Simulation summary

[r²SCAN] PdAuCuIn (F222, no. 22): D(E) averaged from about 0.4 eV below to about 0.4 eV above EF = 0.336 states/eV per atom, largest normal-mode wavenumber at the simulation cell's Brillouin-zone center = 188.9 cm^-1
[HSE06] Ir3Se8 (R-3): D(E) averaged from about 0.4 eV below to about 0.4 eV above EF = 0.281 states/eV per atom
[r²SCAN] Pt3Se6S2 (P1): D(E) averaged from about 0.4 eV below to about 0.4 eV above EF = 0.426 states/eV per atom, largest normal-mode wavenumber at the simulation cell's Brillouin-zone center = 303.4 cm^-1
[PBEsol+D3(BJ)] Pb2CGe (P3m1, no. 156): D(E) averaged from about 0.4 eV below to about 0.4 eV above EF = 0.321 states/eV per atom
[SCAN+rVV10] Al2Pt (I4/mcm, no. 140): D(E) averaged from about 0.4 eV below to about 0.4 eV above EF = 0.370 states/eV per atom
[LDA] Sc4AsSb2Bi (P2/m, no. 10): D(E) averaged from about 0.4 eV below to about 0.4 eV above EF = 0.229 states/eV per atom
[revTPSS] Nb3V2Ge (Cmmm, no. 65): D(E) averaged from about 0.4 eV below to about 0.4 eV above EF = 1.043 states/eV per atom
[rVV10] 1T-VS2 (P-3m1): D(E) averaged from about 0.4 eV below to about 0.4 eV above EF = 0.621 states/eV per atom, spin polarisation of the electronic states near the Fermi level = 11.09 %, maximum local spin moment = 0.576 Bohr magnetons
[mBEEF] BaCa4Mg (P4/mmm, no. 123): D(E) averaged from about 0.4 eV below to about 0.4 eV above EF = 1.034 states/eV per atom
[r²SCAN] MoW2B6 (R-3m, no. 166): D(E) averaged from about 0.4 eV below to about 0.4 eV above EF = 0.417 states/eV per atom
[LDA] SrZnInGa2 (C2, no. 5): D(E) averaged from about 0.4 eV below to about 0.4 eV above EF = 0.314 states/eV per atom
[optB88-vdW] ZrIr2Pt (Cmmm, no. 65): D(E) averaged from about 0.4 eV below to about 0.4 eV above EF = 0.584 states/eV per atom
[LDA] ReCr5 (P2/m, no. 10) (remark: doubtful: the run may have ended in a false, metastable or unconverged electronic or spin state): D(E) averaged from about 0.4 eV below to about 0.4 eV above EF = 1.117 states/eV per atom, maximum local spin moment = 0.001 Bohr magnetons
[optB88-vdW] PbWS4 (P1, no. 1): D(E) averaged from about 0.4 eV below to about 0.4 eV above EF = 0.498 states/eV per atom
[v2-sregTM] BaSrRuCdO6 (Cm, no. 8): D(E) averaged from about 0.4 eV below to about 0.4 eV above EF = 0.361 states/eV per atom, spin polarisation of the electronic states near the Fermi level = 95.12 %, maximum local spin moment = 1.324 Bohr magnetons
[r²SCAN] MoNb5N6 (P-62m, no. 189): D(E) averaged from about 0.4 eV below to about 0.4 eV above EF = 0.194 states/eV per atom
[PBEsol] Ti6TaMoGe4 (C2/m, no. 12): D(E) averaged from about 0.4 eV below to about 0.4 eV above EF = 0.715 states/eV per atom
[HSE06] TiTaNbAl9 (Fmm2, no. 42): D(E) averaged from about 0.4 eV below to about 0.4 eV above EF = 0.219 states/eV per atom
[rVV10] W2Ti2S7Se (P3m1, no. 156), (0001) in-plane biaxial strain of +3%, no out-of-plane cell relaxation: D(E) averaged from about 0.4 eV below to about 0.4 eV above EF = 0.342 states/eV per atom, E(ε) − E(0) = 23.92 meV per atom, avg. in-plane stress (+ = tension) = 6.149 GPa
[LDA] Ga3Al4P6Bi (R3m, no. 160): D(E) averaged from about 0.4 eV below to about 0.4 eV above EF = 0.100 states/eV per atom
[r2SCAN+rVV10] TiNbZr4Zn6 (I4/mmm): D(E) averaged from about 0.4 eV below to about 0.4 eV above EF = 0.585 states/eV per atom
[rVV10] Hf3WSe5Te3 (P3m1, no. 156): D(E) averaged from about 0.4 eV below to about 0.4 eV above EF = 0.354 states/eV per atom, Hill shear modulus = 22.29 GPa, modulus of elasticity (Hill average) = 55.06 GPa, second-order elastic constant C11 = 93.58 GPa, second-order elastic constant C12 = 20.13 GPa, second-order elastic constant C13 = 14.29 GPa
[LDA] RhCuTe4 (P2/m, no. 10): D(E) averaged from about 0.4 eV below to about 0.4 eV above EF = 0.388 states/eV per atom
[rVV10] MnVSe4 (P2/m, no. 10): D(E) averaged from about 0.4 eV below to about 0.4 eV above EF = 0.553 states/eV per atom, spin polarisation of the electronic states near the Fermi level = 50.20 %, largest normal-mode wavenumber at the simulation cell's Brillouin-zone center = 265.1 cm^-1, maximum local spin moment = 3.046 Bohr magnetons, alloy formation enthalpy from the P-3m1 parent compounds MnSe2 and VSe2 = 12.06 meV per atom
[HSE06] NbMo2W (P4/mmm, no. 123): D(E) averaged from about 0.4 eV below to about 0.4 eV above EF = 0.373 states/eV per atom, largest normal-mode wavenumber at the simulation cell's Brillouin-zone center = 283.2 cm^-1, alloy formation enthalpy from the P4/mmm parent compounds NbW3 and NbMo3 = -26.67 meV per atom
[HSE06] L10 IrMn (P4/mmm, no. 123): D(E) averaged from about 0.4 eV below to about 0.4 eV above EF = 0.783 states/eV per atom, maximum local spin moment = 4.192 Bohr magnetons
[HISS] RhCu2In (Cmmm): D(E) averaged from about 0.4 eV below to about 0.4 eV above EF = 0.179 states/eV per atom
[rSCAN] Mg2AlB6 (R-3m, no. 166): D(E) averaged from about 0.4 eV below to about 0.4 eV above EF = 0.158 states/eV per atom
[LDA] Ag10PtAu (Fmmm, no. 69): D(E) averaged from about 0.4 eV below to about 0.4 eV above EF = 0.285 states/eV per atom
[HSE12] Y3Zr3Sb5As (Cm): D(E) averaged from about 0.4 eV below to about 0.4 eV above EF = 0.393 states/eV per atom, alloy formation enthalpy from the R-3m parent compounds YZrSb2 and YZrAs2 = 9.631 meV per atom
[r²SCAN] Mg2HgO3 (Pmmm, no. 47): D(E) averaged from about 0.4 eV below to about 0.4 eV above EF = 0.070 states/eV per atom
[rSCAN] Sc3AlN (Pm-3m, no. 221): D(E) averaged from about 0.4 eV below to about 0.4 eV above EF = 0.438 states/eV per atom